rutile GeO2 (space group P42/mnm), Ga on Ge's site | r2SCAN meta-GGA | distance from the Ga atom to its nearest neighbour, O (charge 0) 1.89 Å | displacement of the Ga atom from the lattice site (charge 0) 0.08 Å
cubic O3SrTi (space group Pm-3m), gallium incorporated on the titanium sublattice (Ga_Ti) | r2SCAN meta-GGA (remark: this charge state isn't settled) | distance from the Ga atom to its nearest neighbour, O (charge 0) 1.93 Å | displacement of the Ga atom from the lattice site (charge 0) 0.05 Å
rutile O2Sn, gallium incorporated on the tin sublattice (Ga_Sn) | r2SCAN meta-GGA | distance from the Ga atom to its nearest neighbour, O (charge +1) 1.87 Å | displacement of the Ga atom from the lattice site (charge +1) 0.31 Å | distance from the Ga atom to its nearest neighbour, O (charge 0) 1.93 Å | displacement of the Ga atom from the lattice site (charge 0) 0.14 Å
HfSiO4 (space group I41/amd), Ga on Hf's site | HSE06 hybrid DFT | distance from the Ga atom to its nearest neighbour, O (charge +1) 1.93 Å | displacement of the Ga atom from the lattice site (charge +1) 0.42 Å | distance from the Ga atom to its nearest neighbour, O (charge -1) 2.04 Å | displacement of the Ga atom from the lattice site (charge -1) 0.01 Å | distance from the Ga atom to its nearest neighbour, O (charge -2) 2.18 Å | displacement of the Ga atom from the lattice site (charge -2) 0.00 Å
bromellite (BeO), gallium incorporated on the beryllium sublattice (Ga_Be) | r2SCAN meta-GGA | distance from the Ga atom to its nearest neighbour, O (charge +1) 1.81 Å | displacement of the Ga atom from the lattice site (charge +1) 0.03 Å | distance from the Ga atom to its nearest neighbour, O (charge -1) 2.02 Å | displacement of the Ga atom from the lattice site (charge -1) 0.13 Å | distance from the Ga atom to its nearest neighbour, O (charge -3) 2.05 Å | displacement of the Ga atom from the lattice site (charge -3) 0.32 Å